DFT results

## La2Ni2AsSb (Amm2)
optB86b-vdW results
theoretical electronic band gap: 0.00 eV